DFT results

With LAK on r2SCAN geometries, we obtain for an H atom (neighbours In at 1.90 Å (which has 5 O), In at 1.97 Å (3 O); nearest O at 2.65 and 2.88 Å) at an O vacancy holding one H (charge 0; as H on metal; the missing O was bonded to 2 In and 1 Zn; nearest metals In at 1.6 Å, Zn at 2.4 Å, In at 2.4 Å, Ga at 3.0 Å and In at 3.7 Å) in reduced-density amorphous InGaZnO₄ (ρ = 4.75 g cm⁻³) (remark: a learned potential made the glass; it may ionize in a larger cell; this form is never the stable one in HSE06) a net s spin on the atom (in its PAW sphere) of 0.045 electrons.